DFT results

crystal, space group, case, method, distance between the Hf-O neighbours that the load stretches most (at 12.5% tensile strain) [Å], distance between the Hf-O neighbours that the load stretches most (at 15% tensile strain) [Å], distance between the Hf-O neighbours that the load stretches most (at 16.2% tensile strain) [Å], distance between the Hf-O neighbours that the load stretches most (at 17.5% tensile strain) [Å]
orthorhombic hafnium dioxide, #29, "polar orthorhombic structure, axes b < c < a, in tension along [010], other stresses relaxed", r2SCAN meta-GGA, 2.216, 2.329, 2.395, 2.474